| Formula | Space group | Case | Theory | Result |
|---|---|---|---|---|
| TaNbCN | P3m1 | ε_[1-100] = +0.5%, uniaxial | PBE | a 3.016 Å; lattice constant c 5.746 Å; crystal density 11.04 g cm⁻³; ⟨dNN⟩ 2.247 Å; shortest center-to-vertex distance in the C coordination polyhedron 2.241 Å; first-shell C bond distance (max.) 2.249 Å |
| CsHgAs3O6 | R3 | -1% (0001) biaxial strain | TPSS | directional harmonic mean hole mass ⟨1/mh*⟩⁻¹ 0.949 m_e |